Simulation summary

When galena (PbS) (Fm-3m, No. 225) is calculated with r²SCAN+rVV10, the per-atom electron population of the occupied Pb(6s) states is 1.9, the centroid of the occupied Pb 6s PDOS (E$_{VBM}$ = 0) is -7.45 eV, the per-atom electron population of the occupied Pb(6p) states is 1.5, the per-atom electron population of the occupied S(3p) states is 4.7 and the centroid of the occupied S 3p PDOS (E$_{VBM}$ = 0) is -2.77 eV.